First-principles data

threefold vacancy beside Al in HfO2, 5 nm on 3.6 nm of SiO2 by HSE06 defect levels and relaxation energies in a Poisson and trap-rate device model → memory window 3.60 V, log₁₀(retention time/s) 6.69, log₁₀(t_erase/s) -2.38